AlNbO4 (P-4m2); PBE0@PBE; theoretical bandgap 4.9 eV